Calculated properties

compound, symmetry, method, result
MnPd₈Zn₂, "C2/m, #12", r2SCAN, elastic constant C44 75.5 GPa; elastic constant C55 31.9 GPa; elastic constant C66 78.6 GPa; elastic constant C15 -22.1 GPa; elastic constant C25 5.2 GPa; elastic constant C35 16.3 GPa
K2Sb2Se3S, P1, r2SCAN+rVV10, electron effective mass along a direction 7° from [100] 0.20 m_0; electron effective mass me* (8° off the b-axis) 0.78 m_0; conduction-band effective mass at 9° from the normal to the (001) plane 3.9 m_0
KBaAu₂H₆, "C2/c, #15", r2SCAN, magnitude of CQ(Ba) 17.5 MHz; max. NQR freq. (Ba) 9.18 MHz
ZrMn₃, "P1, #1", r2SCAN, shortest Mn–Mn distance 2.46 Å; Zr–Mn nearest-neighbor distance 2.90 Å